Computed values

compound & case & method & remark & lg(A/s⁻¹) for the forward reaction of the adsorbed reactant, T = 250 °C & lg(k/s⁻¹) for the reaction starting from the adsorbed state, 250 °C \\
\hline
TiN(111) terminated by a full O overlayer where the next N plane would sit, with one H per three O & reaction O-H* + Ru(EtCp)(NC4H4) → O-Ru(NC4H4)* + EtCpH (Ru(EtCp)(NC4H4) = (ethylcyclopentadienyl)(pyrrolyl)ruthenium), supercell area 0.93 nm², p_gas = 10 Pa & transition-state theory on r2SCAN+rVV10 & this method missed its lab check on sticking probabilities; the path was followed in a higher electronic state; with estimated vibrations & 13.6 & -10.0 \\
clean W(110) surface & reaction SiH(NMe2)3 → SiH(NMe2)2* + NMe2* (SiH(NMe2)3 = tris(dimethylamino)silane) at a full inhibitor layer of (dimethylamino)trimethylsilane (bound by SiMe3(NMe2) → SiC5H14N* + ½ H2; 2.0 per nm²), supercell area 1.48 nm², p_gas = 10 Pa & transition-state theory on r2SCAN+rVV10 & not checked against measurements; an unconfirmed saddle; other bonds change too; the inhibitors move aside, over an unknown barrier; with estimated vibrations & 10.3 & -1.5 \\
amorphous SiO2 with 4.1 OH per nm² & reaction Al(iBu)3 → AlC8H18* + C4H9* (Al(iBu)3 = triisobutylaluminium), 1.45 nm² cell, gas at 10 Pa & transition-state theory on r2SCAN+rVV10 & this method missed its lab check on sticking probabilities; one patch of a glass that a learned potential made; the slab has a lower form; with estimated vibrations & 11.7 & 0.2 \\
clean Ru(0001) surface & reaction Ru(tmm)(CO)3 → Ru(tmm)(CO)3* (between the inhibitors; Ru(tmm)(CO)3 = tricarbonyl(trimethylenemethane)ruthenium) at a full inhibitor layer of pivalic acid (bound by tBuCOOH → C5H9O2* + ½ H2; 3.8 per nm²), less one molecule per cell,, supercell area 1.57 nm², p_gas = 10 Pa & transition-state theory on r2SCAN+rVV10 & not checked against measurements; from a constrained structure, not a true saddle; the inhibitors move aside, over an unknown barrier; the top may be a constrained point on the way into the layer; with estimated vibrations & 12.1 & 6.3 \\